Calculations on a neutral Al vacancy (site 3 of 4) in Al4SeS3 (P3m1) (32-atom cell, from the pure elements) with r2SCAN+D3(BJ) (remark: doubtful: it includes the strain energy of another functional's geometry) yield an E$_{form}$ of 3.4 eV.
Calculations on a neutral tin-on-germanium antisite (SnGe) (site 2 of 7) in ordered Sn$_{0.125}$Ge$_{0.875}$ (P3m1, No. 156) (supercell size: 32 atoms, chemical potential limit: Sn-rich) with GGA-PBEsol (remark: doubtful) yield an E$_{form}$ of 0.2 eV.
Calculations on a neutral niobium-on-indium antisite (NbIn) in ordered Nb$_3$Al$_{0.5}$In$_{0.5}$ (Pm$\bar{3}$, No. 200) (32-atom host supercell, chemical potentials taken from the elemental phases) with PET-OMAD-S (machine-learned potential) yield an E$_{form}$ of 0.0 eV.
Calculations on a neutral aluminum-on-cobalt antisite (AlCo) in Ag1 Al2 Co1 (P4/mmm, No. 123) (-2.4% biaxial strain in the (001) plane of the ordered structure, 32-atom supercell, referenced to the pure elements) with GGA-PBEsol yield an E$_{form}$ of 1.8 eV.
Calculations on a neutral vacancy on the oxygen sublattice (VO) (next to 2 Mg and 2 Zn) in ordered Mg$_{0.25}$Zn$_{0.75}$O (Amm2, No. 38) (32-atom host supercell, chemical potentials taken from the elemental phases) with GGA-PBEsol yield an E$_{form}$ of 4.8 eV.
With GGA-PBEsol, we obtain for a neutral vacancy on the nitrogen sublattice (VN) (next to 2 Mo and 4 Nb) in Mo1 N2 Nb1 (Pmm2, No. 25) (32-atom host supercell, chemical potentials taken from the elemental phases) (remark: doubtful: it includes the strain energy of another functional's geometry) an E$_{form}$ of 3.0 eV.
With PET-OMat-S+D3(BJ) (machine-learned potential), we obtain for a neutral vacancy on the calcium sublattice (VCa) in calcium dicarbide (CaC$_2$) (I4/mmm, No. 139) (supercell size: 48 atoms, chemical potential limit: Ca-rich) an E$_{form}$ of 6.3 eV.
Calculations on a neutral vacancy on the silicon sublattice (VSi) in beta-NaFeO2-type magnesium silicon nitride (32-atom host supercell, chemical potentials taken from the elemental phases) with r²SCAN (remark: doubtful: it includes the strain energy of another functional's geometry) yield an E$_{form}$ of 11.5 eV.
Calculations on a neutral silicon-on-tin antisite (SiSn) (site 2 of 2) in Ge1 N8 Si3 Sn2 (Pm, No. 6) (28-atom host supercell, chemical potentials taken from the elemental phases) with GGA-PBEsol (remark: doubtful) yield an E$_{form}$ of -3.7 eV.
With PET-OMat-S (machine-learned potential), we obtain for a neutral vacancy on the silicon sublattice (VSi) (next to 1 Ge, 1 Mo, 4 Si and 4 W) in Ge1 Mo1 Si5 W2 (Cm, No. 8) (27-atom host supercell, chemical potentials taken from the elemental phases) an E$_{form}$ of 2.1 eV.
Calculations on a neutral vacancy on the carbon sublattice (VC) (next to 6 Ta) in ordered Ta$_{0.75}$Nb$_{0.25}$C (Pm$\bar{3}$m, No. 221) (32-atom host supercell, chemical potentials taken from the elemental phases) with PET-OMat-S (machine-learned potential) yield an E$_{form}$ of 0.4 eV.
Calculations on a neutral N vacancy (site 4 of 4) in SiGe2N4 (P21/m) (28-atom cell, from the pure elements) with GGA-PBEsol (remark: doubtful) yield an E$_{form}$ of 2.7 eV.
With r²SCAN, we obtain for a neutral gold-on-scandium antisite (AuSc) in Au3 Sc1 (P6$_3$/mmc, No. 194) (supercell size: 24 atoms, chemical potential limit: Au-rich) an E$_{form}$ of 0.1 eV.
With r²SCAN, we obtain for a neutral H interstitial in TaNb3PN3 (Pm) (32-atom cell, from the pure elements) an E$_{form}$ of 0.3 eV.
With GGA-PBE, we obtain for a neutral silicon-on-niobium antisite (SiNb) in Nb1 Si4 Ti1 (F222, No. 22) (36-atom host supercell, chemical potentials taken from the elemental phases) an E$_{form}$ of 4.5 eV.
With BLYP, we obtain for a neutral carbon-on-silicon antisite (CSi) (site 3 of 3) in ordered Sn$_{0.5}$Si$_{0.5}$C (P3m1, No. 156) (36-atom host supercell, chemical potentials taken from the elemental phases) (remark: doubtful: it includes the strain energy of another functional's geometry) an E$_{form}$ of 3.9 eV.
With SevenNet-0 (machine-learned potential), we obtain for a neutral Si vacancy (site 5 of 8) in GeSi4 (R3m) (30-atom cell, Si-rich) an E$_{form}$ of 2.3 eV.
With PET-OMat-S+D3(BJ) (machine-learned potential), we obtain for a neutral vacancy on the gallium sublattice (VGa) (site 4 of 7) in ordered In$_{0.125}$Ga$_{0.875}$Se (P3m1, No. 156) (48-atom host supercell, chemical potentials taken from the elemental phases) an E$_{form}$ of 2.5 eV.
Calculations on a neutral vacancy on the lanthanum sublattice (VLa) in B1 lanthanum monoantimonide (supercell size: 32 atoms, chemical potential limit: La-rich) with r²SCAN yield an E$_{form}$ of 6.2 eV.
Calculations on a neutral vacancy on the sulfur sublattice (VS) (next to 3 W) in Nb1 S4 W1 (P$\bar{6}$m2, No. 187) (24-atom host supercell, chemical potentials taken from the elemental phases) with MACE-MPA-0 (machine-learned potential) (remark: doubtful: it includes the strain energy of another functional's geometry) yield an E$_{form}$ of 3.0 eV.
With LAK, we obtain for a neutral interstitial hydrogen atom (H$_{i}$) in ordered In$_{0.5}$Al$_{0.5}$N (Cm, No. 8) (+1% biaxial strain in the (10$\bar{1}$0) plane of the ordered structure, 32-atom supercell, referenced to the pure elements) (remark: doubtful: it includes the strain energy of another functional's geometry) an E$_{form}$ of 2.0 eV.
Calculations on a neutral vacancy on the selenium sublattice (VSe) (next to 3 Ta) in Se4 Ta1 W1 (P$\bar{6}$m2, No. 187) (24-atom host supercell, chemical potentials taken from the elemental phases) with PET-OMAD-S (machine-learned potential) (remark: doubtful: it includes the strain energy of another functional's geometry) yield an E$_{form}$ of 2.9 eV.
Calculations on a neutral interstitial hydrogen atom (H$_{i}$) in Al2 Ga1 O6 Sc1 (R3, No. 146) (40-atom host supercell, chemical potentials taken from the elemental phases) with LDA (remark: doubtful: it includes the strain energy of another functional's geometry) yield an E$_{form}$ of 2.4 eV.
Calculations on a neutral vacancy on the fluorine sublattice (VF) in elpasolite dipotassium sodium aluminum hexafluoride (40-atom host supercell, chemical potentials taken from the elemental phases) with SevenNet-0+D3(BJ) (machine-learned potential) yield an E$_{form}$ of 5.0 eV.
With PET-OMat-S (machine-learned potential), we obtain for a neutral vacancy on the silicon sublattice (VSi) (site 6 of 7) in C1 Si7 (P1, No. 1) (32-atom supercell at -0.75% equibiaxial strain in (001) of the ordered lattice, carbon-rich environment) an E$_{form}$ of 2.4 eV.
With GGA-PBE, we obtain for a neutral lanthanum-on-barium antisite (LaBa) in Ba2 Cu2 La1 O8 Ta1 (P4/mmm, No. 123) (28-atom host supercell, chemical potentials taken from the elemental phases) an E$_{form}$ of -1.6 eV.
With r2SCAN+D3(BJ), we obtain for a neutral vacancy on the zinc sublattice (VZn) (site 2 of 2) in Mg1 S3 Zn2 (P3m1, No. 156) (24-atom host supercell, chemical potentials taken from the elemental phases) (remark: doubtful: it includes the strain energy of another functional's geometry) an E$_{form}$ of 4.8 eV.
Calculations on a neutral vacancy on the tungsten sublattice (VW) in O4 Ta1 W1 (Cmmm, No. 65) (24-atom host supercell, chemical potentials taken from the elemental phases) with LAK (remark: doubtful: it includes the strain energy of another functional's geometry) yield an E$_{form}$ of -0.5 eV.
Calculations on neutral interstitial copper (Cu$_{i}$) in Al6 Cu1 Pt2 (P$\bar{3}$m1, No. 164) (36-atom host supercell, chemical potentials taken from the elemental phases) with r²SCAN yield an E$_{form}$ of -0.3 eV.
Calculations on a neutral vacancy on the gallium sublattice (VGa) (next to 4 Sb) in As1 Ga3 Sb2 (I$\bar{4}$m2, No. 119) (30-atom host supercell, chemical potentials taken from the elemental phases) with PET-OMAD-S (machine-learned potential) yield an E$_{form}$ of 1.8 eV.
Calculations on a neutral vacancy on the tantalum sublattice (VTa) in K2 Nb1 O6 Ta1 (P4/mmm, No. 123) (40-atom host supercell, chemical potentials taken from the elemental phases) with SevenNet-l3i5+D3(BJ) (machine-learned potential) yield an E$_{form}$ of 17.7 eV.
Calculations on a neutral vacancy on the tellurium sublattice (VTe) (site 3 of 5) in ordered Mg$_{0.4}$Cd$_{0.6}$Te (Cm, No. 8) (30-atom host supercell, chemical potentials taken from the elemental phases) with MACE-MPA-0 (machine-learned potential) yield an E$_{form}$ of 3.8 eV.